DFT results

crystal & space group & system & functional & remark & quadrupole coupling eQVzz/h of ²⁷Al [MHz] & net spin on the atom (in its Voronoi cell) [electrons] \\
\hline
alpha-aluminum oxide & R-3c, rhombohedral & O self-interstitial (O_i), charge -1, spin 1/2, about C2 symmetry, nucleus: Al with 6 O at 1.82 to 2.02 Å, 3.95 Å from the atom with the most spin, mean of 2 alike & DD-PBE0 on HSE06 geometries & this charge is never the stable one & -8.87 & 0.003 \\